Calculated properties

[hybrid DFT (HSE06)] Si dangling bond (backed by two Si and one O) with added Cl near the interface of SiO2 on Si0.75Ge0.25(001) strained to Si, 0.8 Å deep in Si0.75Ge0.25, measured from interface 2 (remark: one site in one model; the site was built around H, so may be tight; a lower structure may be missing; not checked against measurements): ΔE_rxn for passivation at EF = (EC + EV)/2 of Si0.75Ge0.25 (molecular Cl2 reservoir, negative = exothermic) = -1.38 eV, reaction energy for defect + HCl → passivated defect + 1/2 H2 (negative if exothermic), Fermi level at midgap of Si0.75Ge0.25 = -0.40 eV